First-principles data

1. reaction Ru(cymene)* + O* → Ru* + cyclo[C(CH(CH3)2)CHCHC(CH3)(O)CHCH]* on Ru(10-11), cymene: p-cymene: r2SCAN+rVV10//rev-vdW-DF2 (remark: this method puts whole depositions too far uphill) ΔE of reaction with adsorbates at infinite separation 0.90 eV
2. cyclo[C(CHCH2)CHCHCHCHCH]* → cyclo[C(CHCH)CHCHCHCHCH]* + H* on Mo(110): RPBE//rev-vdW-DF2 (remark: not checked against measurements) ΔE of reaction with adsorbates at infinite separation -0.22 eV